Computed values

compound & space group & method & formation energy [eV per atom] \\
\hline
BaPd & P63/mmc & DFT (PBEsol) & -0.53 \\
ordered W0.5Mo0.5Co & Cmmm, orthorhombic & vdW-DF2 & 0.03 \\